Computed values

With PBE, we obtain for ZnBi2SnO6 in R3 an orientationally averaged effective hole mass (harmonic average) of 2.340 m_0.
Calculations on Li2GeTeO6 in R3 ((11-20) biaxial strain, ε = -0.5%) with GLLB-SC (remark: doubtful) yield an orientationally averaged effective hole mass (harmonic average) of 2.354 m_0.
With WC, we obtain for SiO2 in I-4m2 (+1.5% biaxial strain in the (100) plane) (remark: doubtful) an orientationally averaged effective hole mass (harmonic average) of 2.598 m_0.
Calculations on 10H-ZnS in P63mc with PBEsol yield an orientationally averaged effective hole mass (harmonic average) of 0.389 m_0. Experimentally, ZnS (phase not stated) has a hole mass of 0.59 m_e.
Calculations on PbMgSe2 in P3m1 with GLLB-SC yield an orientationally averaged effective hole mass (harmonic average) of 0.592 m_0.
Calculations on SrCaTi2O6 in I-42m with r2SCAN (remark: doubtful) yield an orientationally averaged effective hole mass (harmonic average) of 1.794 m_0.
Calculations on K2SnGeCl6 in Pm ((100) biaxial strain, ε = -1.5%) with LDA (remark: doubtful) yield an orientationally averaged effective hole mass (harmonic average) of 1.220 m_0.
With PBE, we obtain for Bi2O2S in I4/mmm an orientationally averaged effective hole mass (harmonic average) of 0.660 m_0.
Calculations on MgLa2TiO6 in P4/mmm with PBE yield an orientationally averaged effective hole mass (harmonic average) of 0.992 m_0.
With LDA, we obtain for BP in P-6m2 (remark: doubtful) an orientationally averaged effective hole mass (harmonic average) of 0.209 m_0.
With rev-vdW-DF2, we obtain for GeBr4 in P2_1/c (remark: doubtful) an orientationally averaged effective hole mass (harmonic average) of 3.310 m_0.
Calculations on AgAu3O2 in R-3m ((0001) biaxial strain, ε = -1.5%) with TPSS yield an orientationally averaged effective hole mass (harmonic average) of 0.344 m_0, a strain energy per atom of 1.738 meV atom⁻¹ and a mean in-plane stress σ∥ (positive = tensile) of -1.049 GPa.